Calculated properties

When a full inhibitor layer of pinacolborane (bound by HBpin + H* → BC6H12O2* + H2) on amorphous HfO2 with 6.7 OH per nm² (1.19 nm² cell, 3.3 molecules per nm²) is calculated with r2SCAN+rVV10 (remark: one patch of a glass that a learned potential made; sensitive to the site; the full layer is bonded otherwise than a lone molecule), the diameter of the widest opening once the most weakly held molecule is removed is 3.5 Å, the fraction of the surface covered by the molecules' van der Waals spheres is 1, the diameter of the widest opening is 0.3 Å and the mean height of the molecules' top atoms above the surface is 4.9 Å.

We ran r2SCAN+rVV10 on a full inhibitor layer of trimethoxy(propyl)silane (bound by Si(nPr)(OMe)3 + H* → SiC5H13O2* + CH4O) on O-covered TiN(111) (1 ML O in the sites the next N layer would occupy), 1/3 of the O carrying H (1.62 nm² surface unit cell, packing density 1.8 molecules/nm²) and found that its diameter of the widest opening once the most weakly held molecule is removed is 6.4 Å, its fraction of the surface covered by the molecules' van der Waals spheres is 0.82, its diameter of the widest opening is 3.6 Å and its mean height of the molecules' top atoms above the surface is 4.8 Å.

When a full inhibitor layer of butanethiol (bound by BuSH + OH* → C4H9S* + H2O) on a-SiO2 (4.1 OH/nm²) (1.45 nm² surface unit cell, packing density 3.4 molecules/nm²) is calculated with r2SCAN+rVV10 (remark: one patch of a glass that a learned potential made; the full layer is unfavourable at 200 °C and 100 Pa; the slab has a lower form; this layer may not form), the diameter of the widest opening once the most weakly held molecule is removed is 2.4 Å, the fraction of the surface covered by the molecules' van der Waals spheres is 0.94, the diameter of the widest opening is 1.6 Å and the mean height of the molecules' top atoms above the surface is 3.5 Å.

When a full inhibitor layer of trichloro(propyl)silane (bound by Si(nPr)Cl3 + H* → SiC3H7Cl2* + HCl) on amorphous Si3N4 with 4.3 NH2 and 4.3 NH per 100 Å² of surface (1.16 nm² surface unit cell, packing density 2.6 molecules/nm²) is calculated with r2SCAN+rVV10 (remark: one patch of a glass that a learned potential made; sensitive to the site; the slab has a lower form), the diameter of the widest opening once the most weakly held molecule is removed is 4.0 Å, the fraction of the surface covered by the molecules' van der Waals spheres is 0.86, the diameter of the widest opening is 2.5 Å and the mean height of the molecules' top atoms above the surface is 5.2 Å.

When a full inhibitor layer of acetylacetone (enol) (bound by Hacac → C5H7O2* + ½ H2) on clean Pt(111) surface (1.67 nm² surface unit cell, packing density 2.4 molecules/nm²) is calculated with r2SCAN+rVV10 (remark: the first product reacted further), the diameter of the widest opening once the most weakly held molecule is removed is 5.1 Å, the fraction of the surface covered by the molecules' van der Waals spheres is 0.88, the diameter of the widest opening is 1.6 Å and the mean height of the molecules' top atoms above the surface is 4.2 Å.

When a full inhibitor layer of methanethiol (bound by MeSH → CH3S* + ½ H2) on clean W(110) surface (1.48 nm² surface unit cell, packing density 8.1 molecules/nm²) is calculated with r2SCAN+rVV10 (remark: its electronic state is in doubt), the diameter of the widest opening once the most weakly held molecule is removed is 1.8 Å, the fraction of the surface covered by the molecules' van der Waals spheres is 0.99, the diameter of the widest opening is 0.6 Å and the mean height of the molecules' top atoms above the surface is 4.1 Å.

We ran r2SCAN+rVV10 on a full inhibitor layer of (dimethylamino)trimethylsilane (bound by SiMe3(NMe2) + H* → SiC3H9* + C2H7N) on Si(100)-2×1 fully covered by H–Si–Si–OH dimers with the same orientation along the row (1.18 nm² surface unit cell, packing density 3.4 molecules/nm²) and found that its diameter of the widest opening once the most weakly held molecule is removed is 4.4 Å, its fraction of the surface covered by the molecules' van der Waals spheres is 0.88, its diameter of the widest opening is 1.7 Å and its mean height of the molecules' top atoms above the surface is 3.6 Å.

When a full inhibitor layer of acetylacetone (enol) (bound by Hacac → C5H7O2* + ½ H2) on clean Cu(111) surface (1.48 nm² surface unit cell, packing density 2.7 molecules/nm²) is calculated with r2SCAN+rVV10, the diameter of the widest opening once the most weakly held molecule is removed is 4.9 Å, the fraction of the surface covered by the molecules' van der Waals spheres is 0.86, the diameter of the widest opening is 1.4 Å and the mean height of the molecules' top atoms above the surface is 4.5 Å.